Computed values

fluorine-on-oxygen substitutional defect in amorphous indium-gallium-zinc oxide (In:Ga:Zn molar ratio of 1:1:2), original O coordination: 1 Ga at 1.92 Å, 2 Zn at 1.94 and 2.03 Å, 1 In at 2.20 Å, electron chemical potential at the CBM, referred to half a molecule each of F2 and O2; HSE06 (remark: a learned potential made the glass; not checked against measurements; one site in one model; the ion has left its site, so it's more like an interstitial near a neutral vacancy; includes a lasting rearrangement of the glass); defect formation energy, q = -1 0.78 eV
CH3CH(CH2)NCHCNCCH2 on Ni-terminated δ-Ni2Si(100), axes b < a < c; r2SCAN+rVV10//rev-vdW-DF2 (remark: the same calculation in rev-vdW-DF2 missed its lab check); formation energy w.r.t. CH4(g) + NH3(g) + H2(g) 9.35 eV
F on O's site in amorphous In-Ga-Zn oxide (In:Ga:Zn = 1:4:1), at an O site originally bonded to Zn at 1.96 Å, Zn at 1.98 Å, Ga at 2.02 Å, In at 2.17 Å, Fermi level at the conduction band minimum, against ½F2 and ½O2; HSE06 (relaxed in HSE06) (remark: a learned potential made the glass; not checked against measurements; one site in one model); defect formation energy, q = -1 -0.03 eV
CH2C(O)CC(C)O(ads) on Mo(321); r2SCAN+rVV10//rev-vdW-DF2 (remark: the same calculation in rev-vdW-DF2 missed its lab check); formation energy w.r.t. CH4(g) + H2O(g) + H2(g) 3.84 eV
the Al adatom on fcc Al(110), in a larger cell of 160 sites, ideal cut; PBEsol (remark: not checked against measurements; this ideal face wouldn't be stable in equilibrium); formation energy, with the bulk as the reference state 0.20 eV
Ru(cyclo[CH2CHCHCHCHCH])(CO)3/Ru(10-15); optB88-vdW//rev-vdW-DF2 (remark: the same calculation in rev-vdW-DF2 missed its lab check); formation energy relative to Ru(s), CH4(g), H2O(g) and H2(g) 7.32 eV
amorphous indium gallium zinc oxide (In:Ga:Zn = 1:3:2 in atomic ratio) with interstitial fluorine, site of a threefold-coordinated fluoride anion at charge -1, F bound to Zn at 2.07 and 2.11 Å and In at 2.16 Å, EF at the bottom of the conduction band, ½F2 reference; HSE06 (relaxed in HSE06) (remark: a learned potential made the glass; not checked against measurements; one site in one model); defect formation energy, q = -1 -3.37 eV
the Rh vacancy on fcc Rh(311), in a larger cell of 165 sites, ideal cut; PBEsol (remark: not checked against measurements); formation energy, with the bulk as the reference state 0.53 eV
amorphous indium gallium zinc oxide (In:Ga:Zn = 2:1:2 in atomic ratio) with interstitial chlorine, at a site where it rests at charge -1 as a chloride ion, with Cl bonded to Zn at 2.42 Å, In at 2.62 Å, In at 2.72 Å, Zn at 2.84 Å, Fermi level at the conduction band minimum, against ½Cl2; r2SCAN (remark: a learned potential made the glass; not checked against measurements; one site in one model); defect formation energy, q = -1 -1.00 eV
MoBr2 adsorbed on Si-terminated hexagonal MoSi2(10-11); r2SCAN+rVV10//rev-vdW-DF2 (remark: the same calculation in rev-vdW-DF2 missed its lab check; some starts fell apart, so it may be short-lived); formation energy referenced to solid Mo and gas-phase HBr and H2 -2.55 eV
amorphous InGaZnO4 containing an F_i defect, fluoride site in the -1 state, F–cation distances 1.99 Å (Ga) and 2.32 Å (Zn), EF at the CB edge, ref. ½F2; HISS (remark: a learned potential made the glass; not checked against measurements; one site in one model); defect formation energy, q = -1 -3.76 eV
nitrogen-on-oxygen substitutional defect in amorphous indium-gallium-zinc oxide (In:Ga:Zn molar ratio of 3:1:1), O site originally coordinated by two Ga (1.85, 1.95 Å) and one In (2.16 Å), Fermi level at the CBM, referenced to ½N2 and ½O2; HISS (remark: a learned potential made the glass; not checked against measurements, and a related check on crystals missed; one site in one model); defect formation energy, q = +1 4.85 eV; defect formation energy, q = -1 4.38 eV
peroxide O-O dimer (self-trapped holes, defect charge +2) in amorphous In-Ga-O (1:5 In:Ga), on atoms up to a few Å from a valence-band-edge O atom initially bound to Ga at 1.86 Å and to In at 2.03 and 2.13 Å, Fermi energy at the conduction band edge, with respect to the perfect film; DD-PBE0 (remark: a learned potential made the glass; not checked against measurements, and a related check on crystals missed; one site in one model); defect formation energy, q = +2 4.89 eV
SiClF(ads) on Ti5Si3(0001) with Si/Ti termination; r2SCAN+rVV10//rev-vdW-DF2 (remark: the same calculation in rev-vdW-DF2 missed its lab check; run without spin, with rev-vdW-DF2's change with spin added; the program warned about an electronic state); formation energy w.r.t. HF(g) + SiH4(g) + HCl(g) + H2(g) -3.85 eV
cyclic CCHCHCHCH adsorbed on the Ir(111) surface; r2SCAN+rVV10//rev-vdW-DF2 (remark: the same calculation in rev-vdW-DF2 missed its lab check); formation energy relative to CH4(g) and H2(g) 5.23 eV
O-vacancy defect near the interface between SiO2 and Si(001), a-SiO2, 3.1 Å from interface 2, 2-Si-bonded site, EF at Si VBM, chemical potential from the O2 molecule; r2SCAN (remark: one site in one model; probably a metastable form; the defect moves or rebonds away from this site; not converged with the cell's size; not checked against measurements); formation energy (q = +2) 7.68 eV
fluorine-on-oxygen substitutional defect in amorphous indium-gallium-zinc oxide (In:Ga:Zn molar ratio of 2:3:1), on a threefold O site with In neighbors at 2.05, 2.08 and 2.11 Å in the pristine host, Fermi energy at the conduction band edge, with respect to ½F2 and ½O2; HSE06 (relaxed in HSE06) (remark: a learned potential made the glass; not checked against measurements; one site in one model; the glass itself moved as HSE06 relaxed it); defect formation energy, q = +1 -1.25 eV
N vacancy close to the SiO2/GaN interface for the two polar orientations of GaN, 5.9 Å into the GaN from interface 2, the N face, (000-1), of GaN against SiO2, at a site bonded to 4 Ga, Fermi level at the VBM of GaN, against N2 molecules; HISS (remark: one site in one model; not converged with the cell's size; an unsure charge correction; not checked against measurements); formation energy (q = +3) -0.88 eV
Mo/N-terminated β-Mo2N(001) with adsorbed CH2NH2; RPBE//rev-vdW-DF2 (remark: the same calculation in rev-vdW-DF2 missed its lab check; the program warned about an electronic state); formation energy w.r.t. CH4(g) + NH3(g) + H2(g) 0.88 eV
amorphous In-Ga-O (In:Ga = 3:1) containing one interstitial O2 molecule, void-edge site that at charge 0 holds triplet O2 bound end-on to In, O–In = 2.64 Å, distal O not bonded to a metal, Fermi energy at the conduction band bottom, O2 gas as reference; DD-PBE0 (remark: a learned potential made the glass; not checked against measurements, and a related check on crystals missed; without dispersion; one site in one model); defect formation energy, q = 0 1.71 eV; defect formation energy, q = -1 0.87 eV; defect formation energy, q = -2 0.37 eV
amorphous In2O3 containing an O_i defect, at a site where it rests at charge 0 as a peroxide ion, with O bonded to In at 2.23 Å, In at 2.31 Å, In at 2.49 Å, and O bonded to In at 2.16 Å, In at 2.43 Å, Fermi level at the conduction band minimum, against ½O2; r2SCAN (remark: a learned potential made the glass; not checked against measurements, and a related check on crystals missed; one site in one model); defect formation energy, q = 0 0.91 eV; defect formation energy, q = -2 0.42 eV
SiN(ads) on NiAl(110) with Al/Ni termination; optB88-vdW//rev-vdW-DF2 (remark: the same calculation in rev-vdW-DF2 missed its lab check); formation energy w.r.t. NH3(g) + SiH4(g) + H2(g) 0.03 eV
TiCp(NH)Cl2 adsorbed on N/Ti-terminated TiN(100); rev-vdW-DF2 (remark: this method missed its lab check; some starts fell apart, so it may be short-lived); formation energy with Ti(s), CH4(g), HCl(g), NH3(g) and H2(g) as reference species -0.04 eV
SiBrI adsorbed on the (131) surface of C54-phase TiSi2 with mixed Si/Ti termination (lattice parameters a < b < c); r2SCAN+rVV10//rev-vdW-DF2 (remark: the same calculation in rev-vdW-DF2 missed its lab check; a bond is so stretched that an adsorbate may be little more than its pieces; some starts fell apart, so it may be short-lived); formation energy w.r.t. HBr(g) + SiH4(g) + HI(g) + H2(g) -4.10 eV
a-Ga-Zn-O (Ga:Zn = 2:1) containing an O_i defect, peroxide-type site, coordination in charge state 0: O_a (Ga 1.89 Å, Zn 2.22 Å), O_b (Ga 1.86 Å, Zn 2.05 Å), Fermi level: CBM, reference: ½O2; DD-PBE0 (remark: a learned potential made the glass; not checked against measurements, and a related check on crystals missed; a single hole may be bound too weakly; one site in one model); defect formation energy, q = -1 -0.80 eV
SiHI2 adsorbed on Si-terminated HfSi(210) (axes b < c < a); optB88-vdW//rev-vdW-DF2 (remark: the same calculation in rev-vdW-DF2 missed its lab check; an adsorbate has partly split); formation energy w.r.t. HI(g) + SiH4(g) + H2(g) -3.67 eV
nitrogen incorporated in place of oxygen in an amorphous In-Ga-O network (In-to-Ga ratio of 2 to 1), O site, pre-defect bonds 1.92/1.93 Å to Ga and 2.12/2.17 Å to In, EF = EC, vs. ½N2 and ½O2; HISS (remark: a learned potential made the glass; not checked against measurements, and a related check on crystals missed; one site in one model); defect formation energy, q = +1 6.22 eV; defect formation energy, q = -1 3.66 eV
Al2O3/GaN(0001) interface with a nearby oxygen vacancy, Al2O3/GaN interface #2 (N-polar, (000-1)), 1.7 Å on the amorphous Al2O3 side, bonded to 3 Al, EF at the valence-band top of GaN, O2 molecules as reference; HISS (remark: one site in one model; the defect moves or rebonds away from this site; not checked against measurements); formation energy (q = 0) 6.43 eV
CCHCHC adsorbed on Si-terminated NbSi2(10-12); RPBE//rev-vdW-DF2 (remark: the same calculation in rev-vdW-DF2 missed its lab check); formation energy relative to CH4(g) and H2(g) 5.64 eV
C_i near the SiO2/4H-SiC interface, polar (0001) and (000-1) faces, 4.2 Å into the 4H-SiC from interface 1, the Si face, (0001), of 4H-SiC against SiO2, bonded to 1 C + 2 Si at charge +2, bonded to 1 C + 3 Si at charge -2, Fermi level at the VBM of 4H-SiC, against graphite; HSE06 (remark: one site in one model; its depth differs with its charge; not checked against measurements); formation energy (q = -1) 8.61 eV; formation energy (q = -2) 11.79 eV
Cu(P(CH3)3)Cp adsorbed on Cu(111); r2SCAN+rVV10//rev-vdW-DF2 (remark: the same calculation in rev-vdW-DF2 missed its lab check); formation energy (against Cu(P(CH3)3)Cp(g)) -1.51 eV; formation energy relative to Cu(s), CH4(g), PH3(g) and H2(g) 7.07 eV
V_O filled by one H in amorphous In-Zn-O, In:Zn = 1:5, averaged over sites, EF = CBM, ½O2 and ½H2 references; DD-PBE0 (remark: a learned potential made the glass; not checked against measurements); defect formation energy, q = +1 3.12 eV